Simulation summary

With DFT-HSE06, we obtain for rhombohedral perovskite NbKO3 (+3% shear, axes [11-20] and [1-100]) a calculated lowest direct band-gap energy E_dir of 4.673 eV, an E_strained − E_unstrained of 2.828 meV per atom and a shearing stress (τ) of 2.116 GPa. With DFT-HSE06, we obtain for Zn2PBr (P-4m2, #115) a calculated lowest direct band-gap energy E_dir of 2.877 eV. Calculations on TiHf2GeO8 (Cmmm, #65) with DFT-HSE06 yield a calculated lowest direct band-gap energy E_dir of 3.381 eV. Calculations on SnCa3Sr3S8 (R-3m, #166) (-3% axial strain in the [11-20] direction) with DFT-r2SCAN yield a calculated lowest direct band-gap energy E_dir of 1.377 eV. With DFT-HSE06, we obtain for Al5PBi2Sb2 (R3m, #160) ((0001) plane strained biaxially by +1.6%) a calculated lowest direct band-gap energy E_dir of 0.364 eV. With DFT-HSE06, we obtain for In2AlGaS4 (P1) (on the lattice of In2AlGaSe4) a calculated lowest direct band-gap energy E_dir of 2.551 eV. Calculations on W2V2O11 (R-3m, #166) with HSE06+D3 yield a calculated lowest direct band-gap energy E_dir of 1.822 eV. With rVV10, we obtain for SO3 (P2_1/c, #14) ((001) plane strained biaxially by +0.75%) a calculated lowest direct band-gap energy E_dir of 4.802 eV. Calculations on cubic double perovskite NbAlSr2O6 ((110) plane strained biaxially by -0.5%) with DFT-HSE06 yield a calculated lowest direct band-gap energy E_dir of 4.503 eV. Calculations on ordered AgScS1.5Se0.5 (C2, #5) ((001) plane strained biaxially by -2%) with DFT-PBEsol yield a calculated lowest direct band-gap energy E_dir of 1.941 eV. With DFT-HSE06, we obtain for ordered K0.5Rb0.5LiS (P4mm, #99) a calculated lowest direct band-gap energy E_dir of 3.954 eV. Calculations on 3R-MoS2 (R3m, #160) with HSE06+D3(BJ) yield a calculated lowest direct band-gap energy E_dir of 2.381 eV. Calculations on SnPbSSe (P2/m, #10) ((010) plane strained biaxially by -1.6%) with HSEsol+SOC yield a calculated lowest direct band-gap energy E_dir of 0.416 eV, an E_strained − E_unstrained of 6.147 meV per atom and an avg. in-plane stress (+ = tension) of -2.253 GPa. With HISS+SOC, we obtain for NaHClBr (Cm, #8) ((100) plane strained biaxially by +1.5%) a calculated lowest direct band-gap energy E_dir of 6.264 eV. Calculations on ordered CdS0.5Se0.5 (R3m, #160) with AM05 yield a calculated lowest direct band-gap energy E_dir of 0.694 eV. Calculations on P2Te5 (Fdd2, #43) with PBE0-1/3 yield a calculated lowest direct band-gap energy E_dir of 2.462 eV.